DFT results

* zirconium tantalum niobium nitride (ZrTaNb₄N₆) in #12, +2% (100) biaxial strain, out-of-plane dimension fixed: GGA-PBEsol N(E) within ~0.4 eV of EF 0.335 states/eV per atom, energy difference ΔE with respect to the unstrained lattice 17.87 meV per atom, average in-plane stress (tensile positive) 13.11 GPa
* CuCo2O4 in R3m, +2% uniaxial strain along [0001]: GGA-PBEsol N(E) within ~0.4 eV of EF 0.657 states/eV per atom, DOS spin polarization near EF -5.78 %, max. atomic spin moment ms 2.288 μ_B, energy difference ΔE with respect to the unstrained lattice 2.195 meV per atom, tension-positive uniaxial stress 4.181 GPa